{"formula": "Pd5B", "sg": "Cm, no. 8", "xc": "r2SCAN meta-GGA", "remark": "metallic, and in good metals electrons carry most of the heat", "B/G": 3.61, "P-wave velocity V_P [km s⁻¹]": 4.70, "S-wave velocity V_S [km s⁻¹]": 2.11, "average elastic wave velocity v_m [km s⁻¹]": 2.38, "θ_Debye [K]": 297, "minimum lattice thermal conductivity [W/mK]": 0.87}
{"formula": "IrFe4Zr", "sg": "F-43m, no. 216", "xc": "r2SCAN meta-GGA", "d_NN(Fe–Fe) [Å]": 2.43, "nearest-neighbour Fe–Ir distance [Å]": 2.86, "nearest-neighbour Zr–Fe distance [Å]": 2.86}